First-principles data

reaction Ir(EtCp)(CO)2* → Ir(cyclo[C(CHCH3)CHCHCHCH])(CO)2* + H* on Ir(111) precovered with 5.6 NH per nm², simulation cell of 1.61 nm² in the surface plane / rev-vdW-DF2 (remark: the layer has a lower arrangement that the search missed; the layer rearranges into a higher form than its reference, and a lower one may exist; the search may have missed a lower arrangement of the layer) / C-H separation at the saddle point for the dissociating bond: 1.56 Å / magnitude of the imaginary frequency at the transition state in the rigid-slab approximation: 616 cm^-1 / net Bader charge of the adsorbate at the transition state: -0.51 e / zero-point energy correction to the forward activation energy: -0.19 eV